At the DFT-PBE level, Ti2SiGe (P2/m, #10) (-3.6% [100] uniaxial strain, lateral dimensions fixed) shows a mean distance to the closest neighbouring atom of 2.604 Å, a shortest bond length from Si to its first coordination sphere of 2.586 Å and a maximum first-shell Si–neighbour separation r_max of 2.880 Å. At the DFT-PBEsol level, InHgO (P4/mmm, #123) shows a DOS near EF (about ±0.2 eV) of 0.400 states/eV per atom, a mean Fermi velocity ⟨vF⟩ of 7.058 10⁵ m/s, an elastic tensor component C11 of 92.25 GPa, an elastic tensor component C12 of 75.99 GPa, an elastic tensor component C13 of 65.13 GPa and an elastic tensor component C33 of 70.21 GPa. According to PET-OMat-S (machine-learned potential), Zr4Al2CN (P-3m1) has a formation energy per atom of -0.92 eV atom⁻¹. At the PET-MAD-S 1.6 (machine-learned potential) level, Ga3AsSb2 (I-4m2, #119) (constrained to the In3AsSb2 lattice) (remark: without LO-TO splitting) shows a highest optical phonon frequency at Γ of 199 cm⁻¹. According to revTPSS, TaMoS2Te2 (P-6m2, #187) (remark: doubtful: it includes the strain energy of another functional's geometry) has a formation energy per atom of -0.68 eV atom⁻¹. At the DFT-PBEsol level, V2SeS (C2/m, #12) (uniaxial [010] strain of -0.75%) shows a cell parameter a of 13.51 Å, a b lattice parameter of 3.187 Å, a unit cell dimension c of 5.707 Å, a crystallographic density Dx of 6.328 g/cm^3, a mean distance to the closest neighbouring atom of 2.357 Å and a shortest bond length from V to its first coordination sphere of 2.282 Å. At the DFT-PBEsol level, Pt3CoAl4 (R3) shows a DOS near EF (about ±0.2 eV) of 0.586 states/eV per atom. According to PET-MAD-S 1.6 (machine-learned potential), SnSc2Se4 (I-4m2) (remark: without LO-TO splitting) has a highest optical phonon frequency at Γ of 258 cm⁻¹.